Q: What does DFT (r2SCAN) give for Ca2Ag2Zn (P4/mbm)?
A: The ρλ along the worst axis is 14.1 ×10⁻¹⁶ Ω m².

Task: estimate the r2SCAN+rVV10 result for orthorhombic La5Si2P2 (Cmce, #64).
Answer: ρλ along the worst axis 38.0 ×10⁻¹⁶ Ω m² and transport spin polarization P_t 16 %

Task: estimate the DFT (r2SCAN) result for orthorhombic P (Imma, #74).
Answer: ρλ along the worst axis 92.8 ×10⁻¹⁶ Ω m²

Task: estimate the DFT (r2SCAN) result for tetragonal Y2ZrSi2 (P4/mbm, #127).
Answer: ρλ along the worst axis 46.1 ×10⁻¹⁶ Ω m²

Q: What does DFT (r2SCAN) give for orthorhombic VFe2Pt6 (Fmmm, #69)?
A: The ρλ along the worst axis is 21.5 ×10⁻¹⁶ Ω m² and the transport spin polarization P_t is 28 %.

Task: estimate the DFT (r2SCAN) result for tetragonal BaRuRhGe2 (I-4m2, #119).
Answer: ρλ along the worst axis 29.9 ×10⁻¹⁶ Ω m²

Task: estimate the r2SCAN+rVV10 result for SrAu2Bi4 (Cmmm).
Answer: ρλ along the worst axis 31.2 ×10⁻¹⁶ Ω m²

Task: estimate the DFT (r2SCAN) result for Pr3Ni4Ge4 (Immm).
Answer: ρλ along the worst axis 26.0 ×10⁻¹⁶ Ω m²

Task: estimate the DFT (r2SCAN) result for monoclinic La3Al4Si2 (C2/m, #12).
Answer: ρλ along the worst axis 39.7 ×10⁻¹⁶ Ω m²

Q: What does DFT (r2SCAN) give for orthorhombic YMgSn3 (Pbcm, #57)?
A: The ρλ along the worst axis is 27.9 ×10⁻¹⁶ Ω m².

Q: What does DFT (r2SCAN) give for Sc5Rh4Zn (P4/mmm)?
A: The ρλ along the worst axis is 23.0 ×10⁻¹⁶ Ω m².

Q: What does DFT (r2SCAN) give for Cu2AgZn2Al2 (C2/m)?
A: The ρλ along the worst axis is 13.5 ×10⁻¹⁶ Ω m².